DFT results

r2SCAN + spin-orbit coupling run on CaRb2CsCl5 (space group Immm, orthorhombic) finished: VB spin splitting = 0.00 meV, spin-splitting parameter α of the valence band = 0.00 eV Å, spin splitting ΔCB = 0.00 meV, spin-splitting strength α in the conduction band = 0.00 eV Å
r2SCAN run on Cu4MgCa (space group F-43m, cubic) finished: real relative permittivity (n² − k²) at 633 nm = -14, Im(ε) at 633 nm = 12
r2SCAN run on Ag2Mg3Y3 (space group P-62m, hexagonal) finished: real relative permittivity (n² − k²) at 633 nm = -7.1, Im(ε) at 633 nm = 15
r2SCAN+rVV10 run on CdSb2 (space group I4_122, tetragonal) finished: mn* parallel to the (001) plane = 0.21 m_e, electron effective mass along the c axis = 0.088 m_e